crystal  space group  case  experimental value  functional  result
orthorhombic W6Ag  Fmmm  -  -  DFT (PBEsol)  longest distance from Ag to its first shell of neighbours 3.246 Å
Sn2S3Se  -  sheet, +2% biaxial strain in its plane  -  DFT (PBEsol)  mean distance to the nearest neighbour 2.611 Å; height between the outermost atoms 3.042 Å; shortest distance from Se to its first shell of neighbours 2.701 Å; longest distance from Se to its first shell of neighbours 2.705 Å
anti-rutile dititanium nitride  -  -2.4% (001) biaxial strain  -  DFT (r2SCAN)  density of states within about 0.2 eV of the Fermi level 0.456 states/eV per atom; energy relative to the unstrained cell 22.52 meV/atom; mean in-plane stress, positive in tension -12.36 GPa
orthorhombic ordered Sn0.5Ge0.5Se  Pmn2_1  -  -  rVV10  calculated smallest direct gap 0.853 eV
tetragonal tantalum(V) fluoride  I4/m  -  -  PBE+D3(BJ)  shear modulus (Hill average) 16.00 GPa; Young's modulus (Hill average) 38.41 GPa; elastic constant C11 13.22 GPa; elastic constant C12 5.86 GPa; elastic constant C13 3.88 GPa
trigonal ordered ZnSe0.5Te0.5  P3m1  -  ZnSe0.5Te0.5 (alloy, F-43m): band gap 2.12 eV  GW (G0W0@LDA)  calculated smallest direct gap 1.303 eV
hexagonal TiNbW2S4Se4  P-6m2  -  -  PBE+D3(BJ)  density 6.896 g/cm³; mean distance to the nearest neighbour 2.491 Å; lattice constant a 3.290 Å; lattice constant c 24.47 Å; mean distance from the Ti site to its 6 nearest neighbours 2.424 Å
hexagonal ordered Ge1.5Si0.5C  P6_3/mmc  -  -  DFT (PBEsol)  calculated band gap 0.00 eV